Computed values

* Ga4Al3Sb7 (space group R3m): PBEsol formation energy -0.11 eV per atom
* YCo4Ge6 (space group I-42m, No. 121): PBE formation energy -0.39 eV per atom